Formula	Space group	Functional	Heat of formation [eV per atom]
OsFe2O6	P42/mnm	r²SCAN+U	-1.47
Ga2FeMn	Pmmm	DFT (r2SCAN)	-0.17
TaFe3Se5	C2	r²SCAN+rVV10	-0.54
Ru4Co3KO12	P-1	DFT (r2SCAN)	-1.15